DFT results

compound & space group & case & theory & remark & result \\
\hline
TaNbPt2S6Se2 & Cm & - & PBEsol+DMFT & - & maximum dynamically screened moment of a d shell in the paramagnetic state 0.190 Bohr magnetons; maximum instantaneous local moment of a d shell 1.678 Bohr magnetons; mass enhancement m*/m 1.052 \\
NbBSe & R-3m, rhombohedral & ε_[1-100] = +1.5%, uniaxial & PBEsol+DMFT & - & maximum dynamically screened moment of a d shell in the paramagnetic state 0.053 Bohr magnetons; maximum instantaneous local moment of a d shell 1.681 Bohr magnetons; mass enhancement m*/m 1.056 \\
dimolybdenum nitride (Mo2N) & R-3m, rhombohedral & external pressure of 8 GPa & PBEsol+DMFT & - & maximum dynamically screened moment of a d shell in the paramagnetic state 0.100 Bohr magnetons; maximum instantaneous local moment of a d shell 1.736 Bohr magnetons; mass enhancement m*/m 1.126 \\
ScNb2Zn6 & P6/mmm, hexagonal & - & PBEsol+DMFT & - & maximum dynamically screened moment of a d shell in the paramagnetic state 0.196 Bohr magnetons; maximum instantaneous local moment of a d shell 1.809 Bohr magnetons; mass enhancement m*/m 1.106 \\
Ti6InBi & Pm-3, cubic & - & PBEsol+DMFT & - & maximum dynamically screened moment of a d shell in the paramagnetic state 0.354 Bohr magnetons; maximum instantaneous local moment of a d shell 1.706 Bohr magnetons; mass enhancement m*/m 1.385 \\
MoP2 & C2/m & -3% biaxial strain in the (001) plane & PBEsol+DMFT & - & maximum dynamically screened moment of a d shell in the paramagnetic state 0.051 Bohr magnetons; maximum instantaneous local moment of a d shell 1.704 Bohr magnetons; mass enhancement m*/m 1.059 \\
iron dioxide (FeO2) & P4_2nm, tetragonal & ε_[100] = +1.6%, uniaxial & PBEsol+DMFT & - & maximum dynamically screened moment of a d shell in the paramagnetic state 1.988 Bohr magnetons; maximum instantaneous local moment of a d shell 2.421 Bohr magnetons; mass enhancement m*/m 4.667 \\
Co4Al3Ge & P4/mmm, tetragonal & (001) in-plane biaxial strain of -3% & PBEsol+DMFT & - & maximum dynamically screened moment of a d shell in the paramagnetic state 0.251 Bohr magnetons; maximum instantaneous local moment of a d shell 1.339 Bohr magnetons; mass enhancement m*/m 1.464 \\
FeCoTe2 & P-3m1, trigonal & - & PBEsol+DMFT & - & maximum dynamically screened moment of a d shell in the paramagnetic state 0.698 Bohr magnetons; maximum instantaneous local moment of a d shell 1.811 Bohr magnetons; mass enhancement m*/m 1.739 \\
Ti2W3 & R-3m, rhombohedral & - & PBEsol+DMFT & - & maximum dynamically screened moment of a d shell in the paramagnetic state 0.189 Bohr magnetons; maximum instantaneous local moment of a d shell 1.611 Bohr magnetons; mass enhancement m*/m 1.112 \\
PtPd & I4_1/amd, tetragonal & - & PBEsol+DMFT & - & maximum dynamically screened moment of a d shell in the paramagnetic state 0.089 Bohr magnetons; maximum instantaneous local moment of a d shell 0.779 Bohr magnetons; mass enhancement m*/m 1.063 \\
TiVN & P3m1 & - & PBEsol+DMFT & - & maximum dynamically screened moment of a d shell in the paramagnetic state 0.180 Bohr magnetons; maximum instantaneous local moment of a d shell 1.858 Bohr magnetons; mass enhancement m*/m 1.314 \\
Gd2MnNi2 & Immm, orthorhombic & - & PBEsol+DMFT & - & maximum dynamically screened moment of a d shell in the paramagnetic state 3.184 Bohr magnetons; maximum instantaneous local moment of a d shell 3.407 Bohr magnetons \\
Ir2Cu2Rh & C2/m, monoclinic & - & PBEsol+DMFT & - & maximum dynamically screened moment of a d shell in the paramagnetic state 0.146 Bohr magnetons; maximum instantaneous local moment of a d shell 1.238 Bohr magnetons; mass enhancement m*/m 1.098 \\
Co2AlNi2 & C2/m, monoclinic & - & PBEsol+DMFT & - & maximum dynamically screened moment of a d shell in the paramagnetic state 0.680 Bohr magnetons; maximum instantaneous local moment of a d shell 1.538 Bohr magnetons; mass enhancement m*/m 1.985 \\
Mn3FeAl4 & P4/mmm, tetragonal & (110) in-plane biaxial strain of -1.5% & PBEsol+DMFT & - & maximum dynamically screened moment of a d shell in the paramagnetic state 2.044 Bohr magnetons; maximum instantaneous local moment of a d shell 2.606 Bohr magnetons \\
FeRh3Al2 & P4/mmm, tetragonal & ε_[100] = +1.5%, uniaxial & PBEsol+DMFT & - & maximum dynamically screened moment of a d shell in the paramagnetic state 2.967 Bohr magnetons; maximum instantaneous local moment of a d shell 3.093 Bohr magnetons \\
SrRuIrSe6 & P312 & - & PBEsol+DMFT & - & maximum dynamically screened moment of a d shell in the paramagnetic state 0.092 Bohr magnetons; maximum instantaneous local moment of a d shell 1.376 Bohr magnetons; mass enhancement m*/m 1.050 \\
InGeCrF6 & P3, trigonal & ε_[11-20] = -1.5%, uniaxial & PBEsol+DMFT & - & maximum dynamically screened moment of a d shell in the paramagnetic state 2.957 Bohr magnetons; maximum instantaneous local moment of a d shell 3.039 Bohr magnetons \\
Mn5Os & Cmmm, orthorhombic & - & PBEsol+DMFT & - & maximum dynamically screened moment of a d shell in the paramagnetic state 0.871 Bohr magnetons; maximum instantaneous local moment of a d shell 2.213 Bohr magnetons; mass enhancement m*/m 1.978 \\
A15 Cr3Ir & - & - & PBEsol+DMFT & - & maximum dynamically screened moment of a d shell in the paramagnetic state 0.483 Bohr magnetons; maximum instantaneous local moment of a d shell 2.060 Bohr magnetons; mass enhancement m*/m 1.444 \\
Mo2Si & I4/mcm & - & PBEsol+DMFT & - & maximum dynamically screened moment of a d shell in the paramagnetic state 0.083 Bohr magnetons; maximum instantaneous local moment of a d shell 1.764 Bohr magnetons; mass enhancement m*/m 1.118 \\
VPtGa & F-43m, cubic & - & PBEsol+DMFT & - & maximum dynamically screened moment of a d shell in the paramagnetic state 0.000 Bohr magnetons; maximum instantaneous local moment of a d shell 1.937 Bohr magnetons \\
Rh2ZnGe & P4/mmm, tetragonal & - & PBEsol+DMFT & - & maximum dynamically screened moment of a d shell in the paramagnetic state 0.032 Bohr magnetons; maximum instantaneous local moment of a d shell 1.128 Bohr magnetons; mass enhancement m*/m 1.090 \\
NiPSe3 & C2/m & +1.2% biaxial strain in the (001) plane & PBEsol+DMFT & not the ground state & maximum dynamically screened moment of a d shell in the paramagnetic state 1.791 Bohr magnetons; maximum instantaneous local moment of a d shell 1.861 Bohr magnetons \\
CoPt8 & I4/mmm, tetragonal & - & PBEsol+DMFT & - & maximum dynamically screened moment of a d shell in the paramagnetic state 1.764 Bohr magnetons; maximum instantaneous local moment of a d shell 1.989 Bohr magnetons \\
copper iron sulfide (CuFeS2) & C2, monoclinic & - & PBEsol+DMFT & - & maximum dynamically screened moment of a d shell in the paramagnetic state 1.301 Bohr magnetons; maximum instantaneous local moment of a d shell 2.178 Bohr magnetons; mass enhancement m*/m 2.091 \\
SrTiIrGa & F-43m, cubic & - & PBEsol+DMFT & - & maximum dynamically screened moment of a d shell in the paramagnetic state 0.000 Bohr magnetons; maximum instantaneous local moment of a d shell 1.677 Bohr magnetons \\
MnFe2Si & Fm-3m, cubic & [110]–[001] shear strain: +1.2% & PBEsol+DMFT & - & maximum dynamically screened moment of a d shell in the paramagnetic state 2.685 Bohr magnetons; maximum instantaneous local moment of a d shell 3.028 Bohr magnetons \\
WVGeSi3 & Amm2, orthorhombic & - & PBEsol+DMFT & - & maximum dynamically screened moment of a d shell in the paramagnetic state 0.226 Bohr magnetons; maximum instantaneous local moment of a d shell 1.825 Bohr magnetons; mass enhancement m*/m 1.168 \\
ZrCo2P2 & P-3m1 & +3% uniaxial strain along [11-20] & PBEsol+DMFT & - & maximum dynamically screened moment of a d shell in the paramagnetic state 0.136 Bohr magnetons; maximum instantaneous local moment of a d shell 1.388 Bohr magnetons; mass enhancement m*/m 1.238 \\
Nb3In & Pm-3n & at 6 GPa & PBEsol+DMFT & - & maximum dynamically screened moment of a d shell in the paramagnetic state 0.195 Bohr magnetons; maximum instantaneous local moment of a d shell 1.749 Bohr magnetons; mass enhancement m*/m 1.148 \\